Computed values

At the hybrid DFT (HSE06) level, the carbon interstitial (C_i) in the vicinity of the SiO$_2$–4H-SiC(1-100) interface (1.2 Å into the amorphous SiO2 from interface 2, bonded to 1 C + 3 Si at charge +2, bonded to 4 Si at charge -2) (remark: one site in one model; one charge is only metastable; includes a wider rearrangement of the stack; the defect moves or rebonds away from this site; this method missed its lab check) shows a (-1/-2) charge transition level above the VBM of 4H-SiC of 3.16 eV, an E$_C$ − ε(-1/-2) of 4H-SiC of -0.03 eV, a thermodynamic transition level ε(-1/-2) relative to the valence band maximum of amorphous SiO$_2$ of 5.66 eV and a conduction band minimum of amorphous SiO$_2$ minus the (-1/-2) charge transition level of 1.81 eV.